Computed values

Formula; Space group; System; Functional; Remark; Result
Li4CuNCl2; Immm; (100) surface, 9.0 Å film; r²SCAN; -; "mean nearest-neighbour (NN) spacing 2.057 angstrom; geometric slab thickness excluding atomic radii 7.204 angstrom; minimum atomic pair distance r_min 1.768 angstrom"
Rb5Cl4I; I4/mmm, no. 139; (100) face, 9.6 Å film; r²SCAN; -; "mean nearest-neighbour (NN) spacing 3.286 angstrom; geometric slab thickness excluding atomic radii 8.695 angstrom; minimum atomic pair distance r_min 3.227 angstrom"
IrAl3; Pnma; (010) surface, 11.5 Å film; GGA-PBEsol; -; "mean nearest-neighbour (NN) spacing 2.495 angstrom; geometric slab thickness excluding atomic radii 9.819 angstrom; minimum atomic pair distance r_min 2.477 angstrom"
Ag2CdGeSe2Te2; Fmm2, no. 42; (110) face, 9.2 Å film; GGA-PBEsol; -; "mean nearest-neighbour (NN) spacing 2.525 angstrom; geometric slab thickness excluding atomic radii 9.511 angstrom; minimum atomic pair distance r_min 2.355 angstrom"
Y2OS2; P2_1/c, no. 14; (001) face, 6.7 Å film; HSE; -; "mean nearest-neighbour (NN) spacing 2.358 angstrom; geometric slab thickness excluding atomic radii 6.215 angstrom; minimum atomic pair distance r_min 2.126 angstrom"
caesium silver iron chloride double perovskite; -; (110) face, 7.1 Å film; HSE; not the ground state; "mean nearest-neighbour (NN) spacing 2.665 angstrom; geometric slab thickness excluding atomic radii 6.922 angstrom; minimum atomic pair distance r_min 2.244 angstrom"
beta-WB; Cmcm; (100) surface, 7.9 Å film; r²SCAN; -; "mean nearest-neighbour (NN) spacing 2.063 angstrom; geometric slab thickness excluding atomic radii 6.315 angstrom; minimum atomic pair distance r_min 1.812 angstrom"
SrMnF6; R-3m, no. 166; (11-20) face, 10.7 Å film; HSE; -; "mean nearest-neighbour (NN) spacing 1.904 angstrom; geometric slab thickness excluding atomic radii 9.773 angstrom; minimum atomic pair distance r_min 1.775 angstrom"
Y3Ni2Si2; Immm; (010) surface, 10.1 Å film; r²SCAN; -; "mean nearest-neighbour (NN) spacing 2.529 angstrom; geometric slab thickness excluding atomic radii 8.194 angstrom; minimum atomic pair distance r_min 2.264 angstrom"
HfSbTe4; C2/m, no. 12; nanosheet, 1 layer; r²SCAN+D3(BJ); -; "mean nearest-neighbour (NN) spacing 2.901 angstrom; distance between the outermost atomic planes 3.530 angstrom; lattice constant a 3.942 angstrom; b 7.329 angstrom"
Ni8SnAs2; P-1, no. 2; (100) face, 12.3 Å film; r²SCAN; -; "mean nearest-neighbour (NN) spacing 2.335 angstrom; geometric slab thickness excluding atomic radii 11.35 angstrom; minimum atomic pair distance r_min 2.249 angstrom"
CuCdGaS3; Cm, no. 8; (010) face, 3.8 Å film; HSE; -; "mean nearest-neighbour (NN) spacing 2.253 angstrom; geometric slab thickness excluding atomic radii 2.688 angstrom; minimum atomic pair distance r_min 2.193 angstrom"